DFT results

## Hf2IrPd (I4/mmm)
PET-OMat-S (machine-learned potential) results
enthalpy of formation: -0.82 eV/atom

## zinc-blende Si$_{0.5}$Ge$_{0.5}$, (110)-plane biaxial strain: +2%
SOGGA11-X results
calculated direct gap E$_g$,dir: 3.579 eV

## hexagonal HfNb$_2$ (No. 189)
LDA results
remark: doubtful: it includes the strain energy of another functional's geometry
enthalpy of formation: 0.29 eV/atom

## rhombohedral NaBiTe$_2$ (No. 166)
HSE12 results
calculated E$_g$: 1.75 eV

## Lu3ScB8 (P6/mmm)
r²SCAN+SOC results
enthalpy of formation: -0.81 eV/atom

## tetragonal YRh$_2$NiB (No. 123), uniaxial [100] strain of +2%
HSE06 results
average volume per atom: 13.9 Å³/atom

## monoclinic InGaS$_2$Se (No. 8), (001)-plane biaxial strain: +0.75%
HSE06 results
average volume per atom: 25.9 Å³/atom

## monoclinic Sr$_2$ZnCd$_3$Al$_2$Si$_2$ (No. 5)
r2SCAN results
average nearest-neighbor distance at the 5-coordinate Al site: 2.676 Å

## CuBTeSe (Cc)
r2SCAN results
calculated direct gap E$_g$,dir: 1.412 eV

## tetragonal Mg$_2$LaZn$_2$ (No. 139), (110)-plane biaxial strain: -2%
r2SCAN results
unit-cell parameter a: 4.363 Å
length of lattice vector c: 11.78 Å
density: 4.717 g/cc
mean nearest-neighbour distance: 2.749 Å
shortest Mg–X distance (X in the first shell): 2.774 Å
maximum distance from Mg to its first-shell neighbors: 3.140 Å

## TiGeO4 (I-4m2), -2% biaxial strain in the (001) plane
rigid-ion Morse (force field) results
ΔE vs. the undeformed cell: 9.465 meV/atom
mean biaxial stress (tension positive): -7.035 GPa

## Ti2V2Ir (I4/mmm)
WC results
density of electronic states g(E) within roughly 0.2 eV on either side of the Fermi level: 1.013 states/eV per atom